Calculated properties

Crystal & Space group & System & Method & Remark & Result \\
\hline
isolated Ti adatom on a freestanding 2H-phase MoS$_{2}$ monolayer biaxially stretched by 2% & - & - & dielectric-dependent range-separated hybrid r2SCAN & such values missed their lab check & transition level above valence band (+2/+1) 0.51 eV; transition level below conduction band (+2/+1) 1.73 eV; transition level relative to the vacuum level (+2/+1) -6.00 eV; transition level above valence band (+1/0) 0.93 eV; transition level below conduction band (+1/0) 1.30 eV; transition level relative to the vacuum level (+1/0) -5.57 eV \\
wurtzite zinc(II) oxide & P6$_{3}$mc & $\mathrm{Ir_{Zn}}$ center, net spin 0 μB at charge +3 and 1 μB at charge +2 & r2SCAN & one charge would lose its carrier to a band; this method missed its lab check & transition level above valence band (+3/+2) -0.05 eV; transition level below conduction band (+3/+2) 1.31 eV \\
OH on Se's site in free-standing monolayer SnSe (puckered) & - & - & HSE06 & one charge is never the lowest in HSE06 (negative U); such values missed their lab check & transition level above valence band (+1/0) 1.19 eV; transition level below conduction band (+1/0) 0.41 eV; transition level relative to the vacuum level (+1/0) -3.58 eV; transition level above valence band (0/-1) 0.94 eV; transition level below conduction band (0/-1) 0.66 eV; transition level relative to the vacuum level (0/-1) -3.83 eV \\
vacancy of Sn beside an adatom of H in free-standing monolayer 1T-SnS2 & - & - & dielectric-dependent range-separated hybrid r2SCAN & the defect holds the carrier little better than the perfect sheet does; the same atoms are lower as another defect; such values missed their lab check & transition level above valence band (+2/+1) 0.08 eV; transition level below conduction band (+2/+1) 3.50 eV; transition level relative to the vacuum level (+2/+1) -7.95 eV \\
wurtzite GaN & P63mc & Fe on Ga's site next to a vacancy of N, net spin 5 μB at charge +3 and 4 μB at charge +2, in a metastable form at charge +3 & HISS & this method missed its lab check & transition level above valence band (+3/+2) 0.08 eV; transition level below conduction band (+3/+2) 3.98 eV \\
α-Al2O3 & R-3c & Ge on Al's site, net spin 1 μB at charge -2 and 0 μB at charge -3 & r2SCAN & one charge is never the lowest (negative U); this method missed its lab check & transition level above valence band (-2/-3) 7.04 eV; transition level below conduction band (-2/-3) 0.12 eV \\
cubic Y2O3 & Ia-3 & Sb on Y's site, in its lowest form at each charge & r2SCAN & its two charges lie on unlike sites or axes; not checked against measurements & transition level above valence band (0/-2) 3.73 eV; pressure coefficient of the transition level's height above the valence band (0/-2) 38 meV/GPa; pressure coefficient of the transition level's depth below the conduction band (0/-2) -11 meV/GPa \\
trigonal yttrium oxyfluoride & - & $\mathrm{P_{Y}}$ center & r2SCAN with HSE06 band edges & the host's gap may be too narrow & transition level above valence band (0/-2) 5.04 eV; transition level below conduction band (0/-2) 1.60 eV \\
4H-silicon carbide & - & ($\mathrm{Ti_{Si}}$–$\mathrm{H_{i}}$) defect complex, on the quasi-cubic site of Si, net spin 1 μB at charge 0 and 0 μB at charge -1, in a metastable form at charge 0 & DD-r2SCAN & one charge is never the lowest (negative U) & transition level above valence band (0/-1) 0.85 eV; transition level below conduction band (0/-1) 2.65 eV \\
interstitial Te inside the layer in free-standing monolayer 2H-WTe2 & - & - & rev-vdW-DF2 & the same atoms are lower as another defect; such values missed their lab check & transition level above valence band (+1/0) 0.37 eV; transition level below conduction band (+1/0) 0.73 eV; transition level below conduction band (0/-1) -0.04 eV \\
stibnite antimony(III) sulfide & Pnma & $\mathrm{Zn_{Sb}}$ center, on the 4c site with 6 S neighbours at a mean 2.84 Å & r2SCAN+rVV10 with HSE06 band edges & this method missed its lab check & transition level above valence band (+1/-1) 0.58 eV; transition level below conduction band (+1/-1) 1.25 eV \\
hexagonal La2O3 & P-3m1 & Ge on La's site, net spin 0 μB at charge +1 and 1 μB at charge 0 & DD-r2SCAN & one charge is never the lowest (negative U) & transition level above valence band (+1/0) 4.53 eV; transition level below conduction band (+1/0) 1.51 eV \\
monoclinic hafnium dioxide & P2$_{1}$/c & ($\mathrm{F_{O}}$–$\mathrm{Y_{Hf}}$) defect complex, in its lowest form at each charge & r2SCAN & one charge would lose its carrier to a band; not checked against measurements & transition level above valence band (0/-1) 4.79 eV; pressure coefficient of the transition level's height above the valence band (0/-1) 19 meV/GPa; pressure coefficient of the transition level's depth below the conduction band (0/-1) -14 meV/GPa \\
Zn4SeS3 & #215 & Zn-site K, an ordered alloy & r2SCAN with HSE06 band edges + a polaron self-interaction correction & the host's gap may be too narrow; this method missed its lab check & transition level above valence band (0/-1) 0.79 eV; transition level below conduction band (0/-1) 2.25 eV \\
atomic Rh incorporated interstitially in a-C:H ([H] = 36 at.%) & - & mean over cells' lowest sites & HSE06 on r2SCAN geometries & not checked against measurements; the glass is a bond-switching model & transition level above valence band (+1/0) 0.28 eV; transition level above valence band (0/-1) 2.40 eV \\
IGZO & P2/m & ($\mathrm{Al_{Ga}}$–$\mathrm{V_{Ga}}$) defect complex, with its cations ordered, net spin 1 μB at charge -2 and 0 μB at charge -3, in a metastable form at charge -3 & HISS & this method missed its lab check & transition level above valence band (-2/-3) 2.28 eV; transition level below conduction band (-2/-3) 1.76 eV \\
BiSbTe$_{3}$ & P2/m & $\mathrm{Cr_{Sb}}$ center, an ordered alloy & r2SCAN+rVV10 with HSE06 band edges & an unsure finite-size correction; spin-orbit coupling matters here, and is left out; less sure for a partly filled d or f shell; a charge may not be stable; this method missed its lab check & transition level above valence band (0/-1) 0.58 eV; transition level below conduction band (0/-1) 0.03 eV \\
zircon-type hafnium orthosilicate & - & $\mathrm{Ni_{Hf}}$ center, net spin 3 μB at charge +1 and 2 μB at charge 0 & HISS & this method missed its lab check & transition level above valence band (+1/0) 1.17 eV; transition level below conduction band (+1/0) 7.03 eV \\
Ga$_{3}$AlP$_{4}$ & P$\bar{4}$3m & $\mathrm{Ce_{Al}}$ center, an ordered alloy & G0W0 from r2SCAN + r2SCAN relaxation energies & less sure for a partly filled d or f shell; a doubtful quasiparticle; not converged with the cell's size; not checked against measurements & transition level above valence band (+1/0) 0.73 eV \\
B adatom on free-standing monolayer 2H-MoSe$_{2}$ & - & - & rev-vdW-DF2 & the same atoms are lower as another defect; such values missed their lab check & transition level above valence band (+2/+1) -0.72 eV; transition level below conduction band (+2/+1) 2.21 eV; transition level relative to the vacuum level (+2/+1) -6.25 eV; transition level above valence band (+1/0) 0.75 eV; transition level below conduction band (+1/0) 0.74 eV; transition level relative to the vacuum level (+1/0) -4.78 eV \\
magnesia & Fm$\bar{3}$m & $\mathrm{Pt_{Mg}}$ center, net spin 1 μB at charge +1 and 2 μB at charge 0 & HSE06 & - & transition level above valence band (+1/0) 3.31 eV; transition level below conduction band (+1/0) 3.23 eV \\
zircon (ZrSiO$_{4}$) & - & $\mathrm{Ru_{Zr}}$ center & HSE06 & less sure for a partly filled d or f shell; the carriers may be the host's own; a charge may not be stable; the host's gap may be too narrow & transition level above valence band (-2/-4) 6.06 eV; transition level below conduction band (-2/-4) 0.40 eV \\
β-gallia & - & ($\mathrm{Li_{Ga}}$–$\mathrm{Ti_{Ga}}$) defect complex, in its lowest form at each charge & r2SCAN & not checked against measurements & transition level above valence band (+1/0) 0.27 eV; pressure coefficient of the transition level's height above the valence band (+1/0) -10 meV/GPa; pressure coefficient of the transition level's depth below the conduction band (+1/0) 55 meV/GPa \\
MgZn$_{3}$Se$_{4}$ & P$\bar{4}$3m & $\mathrm{P_{Zn}}$ center, an ordered alloy & G0W0 from r2SCAN + r2SCAN relaxation energies & an unsure finite-size correction; a charge may not be stable; the host's gap may be too narrow; not converged with the cell's size; not checked against measurements & transition level above valence band (+3/+2) 0.65 eV \\
interstitially incorporated Mo in amorphous Al$_{3}$O$_{3}$N & - & mean over cells' lowest sites & r2SCAN & not checked against measurements; a learned potential made the glass & transition level above valence band (+4/+2) 0.92 eV; transition level above valence band (+2/+1) 2.05 eV; transition level above valence band (+1/0) 2.74 eV \\
interstitially incorporated Ru in amorphous GeO$_{2}$ & - & mean over cells' lowest sites & r2SCAN+rVV10 on r2SCAN geometries & not checked against measurements; a learned potential made the glass & transition level above valence band (+3/+2) 0.72 eV; transition level above valence band (+2/+1) 1.58 eV; transition level above valence band (+1/0) 2.49 eV; transition level above valence band (0/-1) 3.19 eV \\
bixbyite In2O3 & Ia-3 & N on O's site next to a vacancy of In, on the In site with 6 O neighbours at a mean 2.19 Å, net spin 1 μB at charge +1 and 2 μB at charge 0, in a metastable form at charge +1 & HISS & one charge is never the lowest (negative U); this method missed its lab check & transition level above valence band (+1/0) 2.21 eV; transition level below conduction band (+1/0) 1.34 eV \\
carbon & Fd$\bar{3}$m & $\mathrm{W_{C}}$ center, net spin 1 μB at charge +1 and 2 μB at charge 0 & r2SCAN & this method missed its lab check & transition level above valence band (+1/0) 0.74 eV; transition level below conduction band (+1/0) 3.62 eV \\
normal spinel magnesium aluminum oxide & - & $\mathrm{Ta_{i}}$ center & G0W0 from r2SCAN + r2SCAN relaxation energies & a lower state may be missing; spin-orbit coupling matters here, and is left out; less sure for a partly filled d or f shell; an unsure finite-size correction; the host's gap may be too narrow; not converged with the cell's size; not checked against measurements & transition level above valence band (+5/+4) 3.30 eV \\
low quartz (silicon dioxide) & - & ($\mathrm{Ga_{Si}}$–$\mathrm{Mg_{Si}}$) defect complex, in its lowest form at each charge & r2SCAN & the pair may not be bound; its two charges lie on unlike sites or axes; not checked against measurements & transition level above valence band (-1/-2) 2.41 eV \\
bromellite (beryllia) & - & ($\mathrm{F_{O}}$–$\mathrm{V_{Be}}$) defect complex, in its lowest form at each charge & DD-r2SCAN & the spin is unsure; not checked against measurements & transition level above valence band (+1/0) 2.32 eV; pressure coefficient of the transition level's height above the valence band (+1/0) -4 meV/GPa; pressure coefficient of the transition level's depth below the conduction band (+1/0) 55 meV/GPa \\
HZO & P2$_{1}$ & $\mathrm{K_{Zr}}$ center, an ordered alloy & DD-RSH-CAM & a charge may not be stable & transition level above valence band (-1/-2) 2.10 eV; transition level below conduction band (-1/-2) 4.62 eV; transition level above valence band (-2/-3) 2.29 eV; transition level below conduction band (-2/-3) 4.43 eV \\